Na23Tb3Mn10O36 (space group C2) / r2SCAN+U (remark: 4f moments left out; the magnetic order is undecided) / site magnetic moment (max.): 2.77 Bohr magnetons / magnetization: 0.27 T / FM stabilisation energy against the most favourable competing order: -2 meV per magnetic atom
Rb₂MgCrF₆ (space group I4/mmm) / r2SCAN+U (remark: the magnetic order is undecided) / site magnetic moment (max.): 3.13 Bohr magnetons / magnetization: 0.32 T / FM stabilisation energy against the most favourable competing order: 0.0 meV per magnetic atom
PaVF₆ (space group Fm3̄m) / r2SCAN+U / site magnetic moment (max.): 2.26 Bohr magnetons / magnetization: 0.30 T / FM stabilisation energy against the most favourable competing order: 1 meV per magnetic atom
NaCaFeF6 (space group P312) / r2SCAN+U (remark: the magnetic order is undecided) / site magnetic moment (max.): 4.11 Bohr magnetons / magnetization: 0.00 T / FM stabilisation energy against the most favourable competing order: -0.4 meV per magnetic atom
antifluorite K₂ReBr₆ (space group Fm3̄m) / r2SCAN+rVV10 / site magnetic moment (max.): 1.96 Bohr magnetons / magnetization: 0.00 T
AuP₂O₆ (space group Pbam) / r2SCAN / site magnetic moment (max.): 0.53 Bohr magnetons / magnetization: 0.00 T / FM stabilisation energy against the most favourable competing order: -49 meV per magnetic atom
Mn2TlAsTe (space group Ama2) / r2SCAN+rVV10 / site magnetic moment (max.): 4.02 Bohr magnetons / magnetization: 0.00 T / absolute DOS spin polarization at E_F: 0.0 % / FM stabilisation energy against the most favourable competing order: -82.8 meV per magnetic atom
CsScCl3 (space group P63/mmc) / HSEsol / site magnetic moment (max.): 0.37 Bohr magnetons / magnetization: 0.00 T
CaLa₂Cu₂O₆ (space group I4/mmm) / r2SCAN / site magnetic moment (max.): 0.49 Bohr magnetons / magnetization: 0.00 T / FM stabilisation energy against the most favourable competing order: -72 meV per magnetic atom
Re₄CoOs₃ (space group Amm2) / r2SCAN / site magnetic moment (max.): 0.80 Bohr magnetons / magnetization: 0.00 T / absolute DOS spin polarization at E_F: 0.0 % / FM stabilisation energy against the most favourable competing order: -0.5 meV per magnetic atom
LiMnSb (space group F4̄3m) / r2SCAN+rVV10 / site magnetic moment (max.): 4.29 Bohr magnetons / magnetization: 0.00 T / FM stabilisation energy against the most favourable competing order: -130.7 meV per magnetic atom
Cr₃MoO₈ (space group P2₁/c) / r2SCAN+U (remark: the magnetic order is undecided) / site magnetic moment (max.): 2.26 Bohr magnetons / magnetization: 0.77 T / absolute DOS spin polarization at E_F: 100 % / FM stabilisation energy against the most favourable competing order: 3 meV per magnetic atom